DFT results

[HSE06+D3(BJ)] monoclinic Hf₂ZrS₂Te₃Se (Cm, No. 8) (remark: doubtful: it includes the strain energy of another functional's geometry): mixing enthalpy with respect to C2/m Hf₂ZrS₂Se₄ and C2/m Hf₂ZrS₂Te₄ = 0.223 meV atom⁻¹